DFT results

amorphous oxide with a metal composition of In:Ga:Zn = 4:1:1, In atom (bonded to 4 O and 1 H; to 6 O without the defect; 2.22 Å from the defect) at an O vacancy holding two H (charge 0; as two H on metals; the missing O was bonded to 4 In; nearest metals In at 2.1 Å, In at 2.2 Å, In at 2.3 Å, In at 2.4 Å and Ga at 3.2 Å); r2SCAN meta-GGA (remark: such values missed their lab check, which had only other elements; a learned potential made the glass); quadrupole coupling constant C_Q of ¹¹⁵In: -238 MHz; EFG asymmetry parameter η: 0.25
3C-silicon carbide (F-43m), P(Si)-V(C), 3C polytype, charge 0, spin 1/2, about Cs symmetry, nucleus: C with 4 Si at 1.87 to 1.88 Å, 1.87 Å from the atom with the most spin; DD-PBE0 on HSE06 geometries; isotropic HFCC for ¹³C: 40.0 MHz; ¹³C anisotropic hyperfine parameter b (A∥ = a + 2b): 2.88 MHz; Voronoi spin population of the atom: 0.037 electrons
α-cristobalite SiO2(101) with 4.9 single silanols per nm², band of the bend of OH bonded to Si (the lower in wavenumber of 2 such; one mode per cell) at the reacting site after the step O-HfCl3* + iPrOH → O-HfCl2(OiPr)* + HCl (earlier: HfCl4 binds at O-H and loses Cl as HCl), 1.6 nm² cell; DFT (PBEsol) (remark: such values missed their lab check in r2SCAN+rVV10; another conformer than in r2SCAN+rVV10; the product may have lower forms); band position (harmonic approximation): 873 cm-1
reaction Ni(tmeda)Cl* → NiCl* + tmeda* on Al-terminated Ni2Al3(10-11), tmeda: tetramethylethylenediamine; optB88-vdW//rev-vdW-DF2 (remark: the same calculation in rev-vdW-DF2 missed its lab check; the saddle is mainly another motion than the bond's breaking); activation barrier relative to the adsorbed reactant: 0.60 eV
monoclinic (P21/c) HfO2 with Y on 6.25% of the cation sites and Mo on 3.12% of the cation sites, stress-free, one quasi-random Hf29Y2MoO64 cell; DFT-LDA; mean strain-clamped static permittivity, electronic plus ionic: 18.3; lowest principal low-frequency permittivity at constant strain, electronic plus ionic: 14.6; intermediate principal component of the static permittivity tensor (clamped): 19.0; largest principal static dielectric constant at fixed strain: 21.1
Si(110):H (1 H per top Si) after H → F exchange at 7.2 sites/nm², recoil ejection of SiF from the surface, SiF group with 3 Si–Si bonds to the solid and its Si at 1.33 Å below the outermost atom, launched as a whole with 8.874 eV along the outward normal, 1.25 nm² surface cell, T = 0 K, single trajectory; r2SCAN molecular dynamics; pull-back force on SiF at 115.29 fs: 0.41 eV/Å; pull-back force on SiF at 155.79 fs: 0.08 eV/Å
single Sn adatom on the Ru(0001) surface; DFT (PBEsol) (remark: the same calculation in r2SCAN+rVV10 missed its lab check on metal adatoms); atomic adsorption energy with respect to the isolated atom (negative means binding): -4.785 eV
As-vacancy defect near the interface of pseudomorphically strained In0.5Al0.5As on In0.5Ga0.5As(001), d_int = 5.1 Å in In0.5Al0.5As (interface #1), 1NN shell: 2 Al, 2 In; HISS (remark: one site in one model; includes a wider rearrangement of the stack; the same calculation in HSE06 missed its lab check); effective correlation energy U_eff at charge state -1: 0.49 eV
a Ge vacancy near the interface of SiO2 on Si0.5Ge0.5(001) strained to Si, 4.9 Å into the Si0.5Ge0.5 from interface 1, at a site bonded to 2 Ge + 2 Si; HSE06 hybrid DFT (remark: one site in one model; this method missed its lab check); thermodynamic charge-state transition energy (0/-1) from the valence band top of Si0.5Ge0.5: 0.07 eV; energy from the 0/-1 defect transition level up to the Si0.5Ge0.5 CBM: 0.67 eV; (0/-1) charge transition level above the VBM of amorphous SiO2: 4.05 eV; trap depth below the conduction band of amorphous SiO2, 0/-1 transition: 3.43 eV
bulk GaAs (F-43m) in which 3.12% of the gallium sites are occupied by lead (impurity density 6.9×10²⁰ cm⁻³), periodic neutral impurities, r2SCAN lattice of the undoped host, spin-orbit coupling neglected; r2SCAN meta-GGA (remark: not checked against measurements; its carriers are neither clearly free nor bound); L-valley energy relative to the conduction band minimum in the undoped host: 0.409 eV
aqueous conversion of [Zr(C9H6NO)(OH)(H2O)4]²⁺ (distorted pentagonal bipyramidal, singlet, ligand bound by 1 phenolic O and 1 ring N) to [Zr(C9H7NO)(OH)2(H2O)5]²⁺ (dodecahedral, singlet, ligand bound by 1 phenolic O, protonated at ring N), balanced by liquid water; ligand, in any protonation state: 8-hydroxyquinolinate; PBE0-D3(BJ)/SMD//B3LYP-D4 with no outer waters (remark: not checked against measurements); standard Gibbs free energy change at 25 °C: 23.2 kJ/mol
interfacial N dangling bond backed by three Ga, with F added, in Al2O3/Al0.25Ga0.75N(0001), 1.2 Å into the Al0.25Ga0.75N from its (000-1) nitrogen-face interface with Al2O3 (interface 2); r2SCAN meta-GGA (remark: one site in one model; the site was built around H, so may be tight; a lower structure may be missing; the passivant doesn't stay bonded at the defect; the defect moves or rebonds away from this site; its depth differs with its charge; not checked against measurements); binding energy (positive if bound) relative to interstitial F 5.1 Å into the Al0.25Ga0.75N, Fermi level at mid-gap of Al0.25Ga0.75N: 2.16 eV; dissociation energy to interstitial F 5.1 Å inside the Al0.25Ga0.75N, Fermi level at the bottom of the Al0.25Ga0.75N conduction band: 2.16 eV
zinc-blende ZnSe (F-43m), In(Zn)-V(Zn), q = -1; r2SCAN meta-GGA; Bader charge of one Se atom 1.4 Å from the defect center: -0.69 e; average partial charge from Bader analysis of 2 selenium atoms 3.0 Å away from the defect center: -0.73 e; average partial charge from Bader analysis of 2 selenium atoms 3.3 Å away from the defect center: -0.80 e; average partial charge from Bader analysis of 2 zinc atoms 3.4 Å away from the defect center: 0.79 e; Bader charge of one Se atom 4.0 Å from the defect center: -0.74 e; average partial charge from Bader analysis of 2 zinc atoms 4.4 Å away from the defect center: 0.79 e
β-Si3N4(0001) with 6.0 × 10¹⁴ NH2/cm² and 6.0 × 10¹⁴ NH/cm², etch step (*N)Si(OH)3 + H2O(g) → *NH + Si(OH)4(g) (H2O breaking the last Si-N back bond, with a neighbouring group of the surface as the proton's relay; once the site has reacted with 2 H2O), 1.50 nm² surface cell; r2SCAN+rVV10 (remark: this method missed its lab check on barriers; a lower path may exist); activation energy from the adsorbed state: 1.85 eV; relative TS energy (separated reactants = 0): 1.19 eV; E(TS) − E(adsorbed products): 2.40 eV
2H-aluminum nitride, Mo(Al), charge -1, spin 2, about C1 symmetry, nucleus: Al with 4 N at 1.86 to 1.91 Å, 3.13 Å from the atom with the most spin; r2SCAN on HSE06 geometries; Voronoi spin population of the atom: 0.021 electrons
gaseous germanium tetrachloride (GeCl4), Cl atom (bonded to Ge; one of 4 alike), isolated gas-phase molecule; all-electron r2SCAN ΔSCF on r2SCAN+rVV10 geometries; EB(Cl 2p3/2) − EB(Cl 2p3/2, Cl bonded to H in HCl gas): -0.83 eV
amorphous indium-zinc oxide (5:1 In:Zn), O atom (bonded to 3 In; 3.88 Å from the defect) at an O vacancy holding one H (charge -1; as H on metal; the missing O was bonded to 4 In; nearest metals In at 2.0 Å, In at 2.2 Å, In at 2.3 Å, In at 2.4 Å and Zn at 3.3 Å); r2SCAN meta-GGA (remark: not checked against measurements; a learned potential made the glass; it may ionize in a larger cell; metals trap two of the electrons, and in HSE06 such forms are almost never as stable as charge +1; without the cell's charged background, about 0.2 eV higher per unit of positive charge; with the core hole its sign may differ); ΔEB(O 1s, initial state) with respect to the pristine-film O average: -0.29 eV; O 1s binding energy shift without final-state effects, relative to the same atom in the absence of the defect: 0.11 eV
cyclo[CCHCHCHCH] adsorbed on Si-terminated NbSi2(10-12) precovered with 15.6 Si per nm², surface cell area 1.53 nm²; rev-vdW-DF2 (remark: the surface itself rearranges; the layer rearranges into a lower form than its reference; the layer has a lower arrangement that the search missed; the layer is metastable); q_Bader(ads): -1.27 e; work function shift upon adsorption: -0.26 eV; harmonic ν_max of the adsorbate: 3133 cm-1
α-gallium oxide (R-3c), Co(Ga); DD-RSH-CAM (remark: a further charge may be stable; this method missed its lab check); maximum stable charge state: 2 e; lowest charge state that is stable: -1 e
C (Fd-3m), Zr on C's site, in its lowest form at each charge; DD-r2SCAN; P_min (q = +1, EF at VBM), lowest principal value of the elastic dipole tensor Pij (P > 0 for expansion): 27.0 eV; intermediate principal component of the defect elastic dipole in charge state +1, Fermi energy at the valence-band maximum, positive for a defect that expands the host: 48.9 eV; highest elastic dipole principal value for the defect with charge +1, Fermi level at the top of the valence band (expansion positive): 64.0 eV
cubic boron nitride (F-43m), C(B)-V(B), charge 0, spin 1, about Cs symmetry, nucleus: B with 4 N at 1.51 to 1.58 Å, 3.04 Å from the atom with the most spin, mean of 2 alike; HSE06 hybrid DFT (remark: in a test radical the isotropic part was over 25% off the all-electron value); a_iso(¹¹B): -8.41 MHz; dipolar hyperfine coupling T of ¹¹B (A∥ = a_iso + 2T): 1.14 MHz
TaC (Fm-3m), free-standing 1.79 nm thick (100) film, 8 atomic layers; PBEsol on rescaled r2SCAN geometries; density of states at the Fermi level: 0.336 states/(eV atom)
otherwise clean Si(001)-(2×1) surface whose top layer is Ge, reaction CH2* → CH* + H* (decomposition of an adsorbed fragment; the group's H moves to a surface Ge atom that is three or more bonds from its site) bridging neighbouring atoms of two dimers in one row (Ge and Ge), 2.36 nm² supercell; RPBE//r2SCAN+rVV10 (remark: r2SCAN+rVV10 missed its lab check on barriers; a state with two lone dangling bonds may have a lower, spin-polarized form; the surface rearranged as it relaxed); activation energy: 2.41 eV; reverse activation barrier Ea,r: 0.72 eV
Si2H6 on Si-terminated Mo3Si(110) with a preadsorbed N(CH3)2 density of 3.7 × 10¹⁴ cm⁻², surface cell area 1.35 nm²; rev-vdW-DF2 (remark: the layer rearranges into a higher form than its reference, and a lower one may exist; an adsorbate has partly split; an adsorbed state may be short-lived; the search may have missed a lower arrangement of the layer); minimum bond length from adsorbed-species silicon to surface molybdenum: 2.61 angstrom; shortest bond from adsorbate Si to surface Si: 2.63 angstrom; minimum bond length from adsorbed-species hydrogen to surface molybdenum: 1.81 angstrom; longest Si-H bond length in the adsorbate: 1.66 angstrom; r(Si–Si) within the adsorbate: 2.92 angstrom